We ran r2SCAN meta-GGA on caesium tungstate (C2/m) and found that its magnetization M is 0.0 μB per atom.
We ran HSE06 hybrid DFT on Cs2KYCl6 (Fm-3m) and found that its magnetization M is 0.0 μB per atom.
When RbPbIO6 (P6_322) is calculated with r²SCAN+rVV10, the magnetization M is 0.0 μB per atom.
When HgTaO3 (P-31m) is calculated with r²SCAN+rVV10, the magnetization M is 0.0 μB per atom.
When TiPt2 (I4/mmm) is calculated with r²SCAN+D4 (remark: the magnetic order is undecided), the magnetization M is 0.2 μB per atom.
When Na3TaSe2S2 (Fmm2) is calculated with r²SCAN+rVV10, the magnetization M is 0.0 μB per atom.
We ran r2SCAN meta-GGA on Be7Nb2MoN10 (Cm) and found that its magnetization M is 0.0 μB per atom.
When Na2MgI4 (I-4) is calculated with r2SCAN meta-GGA, the magnetization M is 0.0 μB per atom.
When KNbSe2 (P6_3/mmc) is calculated with HSEsol, the magnetization M is 0.0 μB per atom.
We ran r2SCAN meta-GGA on SrGa2N2 (P63/mmc) and found that its magnetization M is 0.0 μB per atom.
We ran HSE06 hybrid DFT on AlWO4 (P-1) and found that its magnetization M is 0.0 μB per atom.
When NiPS (P4_12_12) is calculated with r2SCAN meta-GGA, the magnetization M is 0.0 μB per atom.
When SrPtAs (P6_3/mmc) is calculated with r²SCAN+rVV10, the magnetization M is 0.0 μB per atom.
When L21 Cu2MnSn is calculated with r²SCAN+rVV10, the magnetization M is 1.0 μB per atom. When Cu2MnSn (Fm-3m) is measured, the saturation moment per atom is 1.02 μB.
When BeMnO2 (P-4m2) is calculated with r²SCAN+U+rVV10, the magnetization M is 0.0 μB per atom.
When Ag3AsSe3 (R3c) is calculated with r²SCAN+rVV10, the magnetization M is 0.0 μB per atom.
When FeAl3O6 (R3) is calculated with DFT (PBEsol), the magnetization M is 0.0 μB per atom.
When Na3Ni4O8 (P1) is calculated with PBE+U (remark: the magnetic order is undecided), the magnetization M is 0.2 μB per atom.
When Ca5S4Br2 (P-3m1) is calculated with r²SCAN+rVV10, the magnetization M is 0.0 μB per atom.
When Cs6NaSbTe (P-6) is calculated with DFT (PBE), the magnetization M is 0.0 μB per atom.
We ran r2SCAN meta-GGA on CaMn3O6 (R-3) and found that its magnetization M is 0.0 μB per atom.
We ran DFT (PBE) on BaSF (C2/m) and found that its magnetization M is 0.0 μB per atom.
We ran r2SCAN meta-GGA on In2CrS4 (I4_1/amd) and found that its magnetization M is 0.0 μB per atom.
When MnFe(BO3)(CO3) (P2/c) is calculated with r2SCAN meta-GGA, the magnetization M is 0.0 μB per atom.
We ran rev-vdW-DF2 on mercury oxide (P4_2/ncm) and found that its magnetization M is 0.0 μB per atom.
When Li2TiTeO6 (Pnn2) is calculated with r2SCAN meta-GGA, the magnetization M is 0.0 μB per atom.
When NaTl2YF6 (Fm-3m) is calculated with DFT (PBE), the magnetization M is 0.0 μB per atom.
We ran r²SCAN+U+rVV10 on Mn2Si2O7 (Cm) and found that its magnetization M is 0.0 μB per atom.
We ran r2SCAN meta-GGA on Cs4BaU3O12 (Im-3) and found that its magnetization M is 0.0 μB per atom.
When ZrVSe4 (P2/m) is calculated with r2SCAN meta-GGA (remark: the magnetic order is undecided), the magnetization M is 0.2 μB per atom.
We ran B3LYP on FeS2O6F2 (C2) and found that its magnetization M is 0.0 μB per atom.
We ran r²SCAN+rVV10 on K2PdBrF3 (Pmc21) and found that its magnetization M is 0.0 μB per atom.